Within PBEsol, LaMnPS (P4/nmm) (at 4 gigapascals) is found to have an a of 3.757 Å, a c-axis lattice parameter of 9.837 Å, a density of 6.143 g/cc, a mean nearest-neighbor separation of 2.530 Å, a minimum distance from La to its nearest neighbors of 2.898 Å and a first-shell La bond distance (max.) of 3.299 Å.
Pd2TeSe3 (P2_1) was studied in PBEsol, where its a equals 6.257 Å, its unit cell dimension b equals 6.250 Å, its c-axis lattice parameter equals 6.265 Å, its density equals 7.826 g/cc, its mean nearest-neighbor separation equals 2.566 Å and its β (conventional cell) equals 90.99 °.
Within r2SCAN, TiWO5 (Pm) (biaxial ε∥ = -1%, (001) plane) is found to have an a of 6.082 Å, a unit cell dimension b of 3.671 Å, a c-axis lattice parameter of 7.413 Å, a density of 6.260 g/cc, a mean nearest-neighbor separation of 1.847 Å and a minimum distance from Ti to its nearest neighbors of 1.845 Å.
Within r2SCAN, Sn2Si3Ge5 (Imm2) (+1.5% strain applied along the [010] axis) is found to have an a of 4.069 Å, a unit cell dimension b of 20.65 Å, a c-axis lattice parameter of 5.751 Å, a density of 4.706 g/cc, a mean nearest-neighbor separation of 2.458 Å and a minimum distance from Si to its nearest neighbors of 2.421 Å.
Ba3CrF10 (Cmcm) was studied in PBE+U, where its a equals 11.04 Å, its unit cell dimension b equals 13.42 Å and its c-axis lattice parameter equals 5.958 Å.
RuCo2Si6 (Immm) (at 10 gigapascals) was studied in PBEsol, where its a equals 3.717 Å, its unit cell dimension b equals 5.536 Å, its c-axis lattice parameter equals 11.04 Å, its density equals 5.661 g/cc, its mean nearest-neighbor separation equals 2.283 Å and its minimum distance from Ru to its nearest neighbors equals 2.395 Å.
rocksalt MgSe (Fm-3m) (biaxial ε∥ = +2.4%, (111) plane) was studied in PBEsol, where its a equals 5.510 Å, its density equals 4.105 g/cc, its mean nearest-neighbor separation equals 2.755 Å, its minimum distance from Se to its nearest neighbors equals 2.755 Å, its first-shell Se bond distance (max.) equals 2.755 Å and its ε⊥ (normal to the (111) plane) equals -1.426 %. Experimentally, unstrained MgSe (rock salt, Fm-3m) has a = 5.462 Å and a density of 4.2 g/cm³.
InGaN2 (P-4m2) was studied in PBEsol, where its a equals 3.337 Å, its c-axis lattice parameter equals 4.784 Å, its density equals 6.628 g/cc and its mean nearest-neighbor separation equals 2.014 Å.